Q: What does PBEsol ΔSCF on r²SCAN+rVV10 geometries give for a C atom (in C9H17N2Zr; bonded to H, 2 C and Zr; one of 5 alike) of the adsorbed product of the step Si-H* + ZrCp(NMe2)3 → Si-Zr(C5H5)(NMe2)2* + HNMe2 on Si(100)-(2×1):H with H–Si–Si–H dimers (coverage 0.85 per nm²) (remark: not checked against measurements; the product may have lower forms)?
A: The C 1s core-level shift (CLS) vs. C bonded to H, 2 C and Zr in gas-phase ZrCp(NMe2)3 is -0.15 eV.